{"formula": "CaCo₂SiP", "sg": "I4mm", "case": "Ru-on-Co substitution (Ru_Co), 1 in every 10 substituted", "xc": "optPBE-vdW", "density of states within about 0.4 eV of the Fermi level [states/eV per atom]": 0.587}
{"formula": "Ti₁₂AgIn₃", "sg": "P4/mmm", "case": "neutral Ti vacancy (V_Ti) (site 1 of 5), calculated in a cell of 32 atoms", "xc": "r2SCAN", "density of states within about 0.4 eV of the Fermi level [states/eV per atom]": 1.247}
{"formula": "MgSc₂Zr", "sg": "P4/mmm", "case": "Ti-on-Zr substitution (Ti_Zr), 1 in every 8 substituted", "xc": "OFR2", "density of states within about 0.4 eV of the Fermi level [states/eV per atom]": 1.085}
{"formula": "W2ReMoS6Se2", "case": "sheet", "xc": "GFN1-xTB (tight binding)", "density of states within about 0.4 eV of the Fermi level [states/eV per atom]": 0.254}